Calculated properties

compound	case	functional	result
clean Si(100)-p(2×2) buckled-dimer surface after addition of 6.8 Cl atoms per nm²	recoil ejection of Cl from the surface, topmost Cl, bonded to 1 surface Si atom, initial velocity along the outward normal, 1.18 nm² supercell, T = 0 K	DFT (r2SCAN)	initial length of the Cl–Si bond to the surface 2.06 Å; Bader charge on the kicked Cl atom before the kick -0.73 e
α-cristobalite SiO2(101) with 4.9 single silanols per nm², then modified (added HCl: 0.6 per nm²)	recoil ejection of Cl from the surface, kick along the outward normal to the Cl atom, which has 1 Cl-Si bond to the surface and lies 1.59 Å below the highest atom, 1.63 nm² cell at 0 K	DFT (r2SCAN)	initial length of the Cl–Si bond to the surface 2.03 Å; Bader charge on the kicked Cl atom before the kick -0.75 e; mean Bader charge on the bonded Si neighbors before the kick 3.17 e